First-principles data

vdW-DF-C09 gives a ruthenium dopant on a copper site (RuCu) in orthorhombic Cu2GeSe3 in No. 44 (1 of 10 replaced) a density of electronic states g(E) within roughly 0.4 eV on either side of the Fermi level of 0.275 states/eV per atom. r²SCAN+rVV10 gives a lead dopant on an arsenic site (PbAs) in SrPd2SnAs in No. 67 (1 of 6 replaced) a density of electronic states g(E) within roughly 0.4 eV on either side of the Fermi level of 0.460 states/eV per atom. r²SCAN predicts that PdCuZnAl in No. 216 has an atomic volume of 13 Å³/atom. HSE06 predicts that a chlorine dopant on a sulfur site (ClS) (site 1 of 2) in Cu2CdGeS3Te in No. 8 (1 of 12 replaced) has a calculated maximum gap around the Fermi energy of 1.213 eV and a calculated E_LUMO − E_HOMO of 0.000 eV. optB88-vdW gives a silicon dopant on an antimony site (SiSb) in Ag3SbTe4 in No. 31 (1 of 4 replaced) (remark: doubtful: it includes the strain energy of another functional's geometry) a ΔE_sub of -0.4 eV. r²SCAN gives Au substituting for Cu (5-fold site) in La2PdCu3Zn4 in P-4m2 (1 in 12) a density of electronic states g(E) within roughly 0.4 eV on either side of the Fermi level of 0.636 states/eV per atom. SCAN+rVV10 gives the PdNi3B2 (1 1 0) surface in No. 42 (3.7 Å thick) a vacuum work function of 4.8 eV. r²SCAN+rVV10 predicts that a sodium dopant on a lithium site (NaLi) in K2LiAlP2 in No. 72 (1 of 4 replaced) has a calculated maximum gap around the Fermi energy of 2.231 eV and a calculated E_LUMO − E_HOMO of 2.231 eV. HSE06 predicts that a neutral oxygen vacancy defect (VO) (site 1 of 3) in BaSnNb2O8 in No. 2 (36-atom simulation cell, with respect to the elemental phases) has a formation enthalpy of 4.3 eV. HSE06 gives In2Al2Se3S in No. 8 (remark: doubtful: it includes the strain energy of another functional's geometry) an E_mix (ref. InAlS2 and InAlSe2, both C2/m) of 5.295 meV atom⁻¹. r²SCAN+rVV10 gives the Hf2TaNi (1 1 0) surface in No. 123 (6.6 Å thick) a vacuum work function of 4.2 eV. PBEsol predicts that Al2B2PSb2As in No. 8 (remark: doubtful: it relaxed to a cell whose proportions differ from the given one's by over 8%) has an atomic volume of 20 Å³/atom. PET-OMat-S (machine-learned potential) gives Ba4PdCuZn2 in No. 187 an atomic volume of 39 Å³/atom. LDA predicts that the Rb4IrO4 (1 0 0) surface in No. 87 (16.3 Å thick) (remark: not the ground state) has a magnetic moment of 0.3 μB per atom. r²SCAN predicts that an indium dopant on a germanium site (InGe) in BaNiGe in No. 62 (1 of 8 replaced) has a ΔE_sub of 0.9 eV. PBEsol gives a neutral magnesium vacancy defect (VMg) in MgGa2Al2 in No. 139 (45-atom supercell) a density of electronic states g(E) within roughly 0.4 eV on either side of the Fermi level of 0.298 states/eV per atom. HSE12s gives a tantalum dopant on a molybdenum site (TaMo) (site 1 of 3) in W2Mo5C7 in No. 187 (x_Ta = 6.67%) a density of electronic states g(E) within roughly 0.4 eV on either side of the Fermi level of 0.174 states/eV per atom. SCAN+rVV10 gives Ag substituting for Ca in Ca2Al2O5 in Ima2 (1 in 8) a net spin magnetisation per cell of 1 μ_B and a highest spin magnetic moment among all atomic sites of 0.409 μ_B. HSE06 predicts that a vanadium dopant on a niobium site in TaNbWCo9 in No. 5 (1 of 4 replaced) (remark: doubtful: it includes the strain energy of another functional's geometry) has a ΔE_sub of 0.3 eV. N12 gives the cotunnite-type MnF2 (0 1 0) surface in No. 62 (10.5 Å thick) (remark: not the ground state) a highest spin magnetic moment among all atomic sites of 4.558 μ_B. HSE06 predicts that LiAgSc2Se4 in No. 82 has a hole effective mass m_h* harmonically averaged over directions of 1.742 m₀. r²SCAN gives ErZn2 in Imma a magnetic moment of 1.0 μB per atom. PBEsol predicts that MnFe8 in No. 139 has an atomic volume of 11 Å³/atom. HSE06 gives In5AlN4As2 in No. 156 a density of electronic states g(E) within roughly 0.4 eV on either side of the Fermi level of 0.113 states/eV per atom.